1. Li2ZnGeS4 (Pc, no. 7): an optimally tuned hybrid with spin-orbit coupling calculated band gap 4.76 eV [experiment: band gap 3.49 eV (β, monoclinic)]
2. Li2(NH3)2AsH (C2, no. 5): G0W0 with spin-orbit coupling calculated band gap 3.70 eV